At the TASK level, V_O + 2H near the interface of a-Al2O3 on bixbyite In2O3(001) (distance to interface 1: 4.7 Å, bixbyite In2O3 side) (remark: one site in one model; the passivant doesn't stay bonded at the defect; the same calculation in HSE06 missed its lab check) shows a +4/+2 ionization level above the VBM of bixbyite In2O3 of 1.17 eV.